{"compound": "GaTiZr2", "space_group": "P4/mmm", "method": "r²SCAN", "unscreened Drude ħω_p [eV]": 2.41, "smallest eigenvalue of the unscreened plasma frequency tensor [eV]": 2.32, "lowest-energy plasmon [eV]": 16.05, "solar absorptance of an opaque sample [%]": 43, "T_vis of a 10 nm film [%]": 20, "width of the energy range where the principal components of Re ε differ in sign [eV]": 0.00}